Computed values

The band of the O-H stretch of hydrogen-bonded OH bonded to Hf and Si (one mode per cell) at the reacting site before the step O-HfCl3* + O → O-HfOCl2* + Cl (earlier: HfCl4 binds at O-H and loses Cl as HCl) on α-cristobalite SiO2(101) with 4.9 single silanols per nm² (1.6 nm² cell) was studied in rev-vdW-DF2 (remark: such values missed their lab check in r2SCAN+rVV10), where its ω_harm equals 3392 cm⁻¹.